According to optB86b-vdW, the van der Waals bilayer of monolayer GaSe-type AlS on polar monolayer α-In2Se3-type Ga2S3 (1×1 on 1×1, lattice matched by straining the polar layer, dipole pointing to the GaSe-type AlS on the 4-coordinated-metal side) (remark: not checked against measurements) has a conduction band offset (GaSe-type AlS's edge minus the polar layer's) of -0.648 eV and a conduction band edge of GaSe-type AlS relative to the vacuum below the polar layer of -5.750 eV.